First-principles data

* α-quartz SiO2 in P3221, C on O's site, charge -2: DFT (r2SCAN) (remark: such values missed their lab check) initial-state EB(defective) − EB(pristine) for O 1s, averaged over 2 atoms 1.7 Å from the defect center -2.16 eV, O 1s initial-state CLS (binding-energy scale, perfect-crystal reference) of one atom at a distance of 1.8 Å from the defect centre -2.01 eV, O 1s initial-state CLS (binding-energy scale, perfect-crystal reference) of one atom at a distance of 3.2 Å from the defect centre -1.91 eV, initial-state O 1s BE shift vs. pristine bulk (one atom at 3.3 Å from the defect center, lower-valued of 2 distinct environments there) -5.12 eV, initial-state O 1s core-level binding energy shift relative to the pristine crystal for an atom 3.3 Å from the defect center (higher value of 2 inequivalent site types at that distance) -1.80 eV, O 1s initial-state CLS (binding-energy scale, perfect-crystal reference) of one atom at a distance of 3.7 Å from the defect centre -1.78 eV